First-principles data

[DFT (LDA)] TiMoN2 in P-6m2, hexagonal, substitutional Nb on the Ti site (NbTi), 25% Nb substitution: density of electronic states g(E) within roughly 0.4 eV on either side of the Fermi level = 0.264 states/eV per atom